Simulation summary

| formula | space group | theory | remark | bulk modulus divided by modulus of rigidity | speed of sound (longitudinal) [km/s] | sound velocity v_T (shear mode) [km/s] | mean sound velocity v_m [km/s] | Debye temperature (Θ_D) [K] | minimal lattice thermal conductivity (k_min) [W m-1 K-1] |
|---|---|---|---|---|---|---|---|---|---|
| Fe3Pt13 | Amm2 | r2SCAN | metallic, and in good metals electrons carry most of the heat | 3.50 | 4.24 | 1.93 | 2.17 | 263 | 0.74 |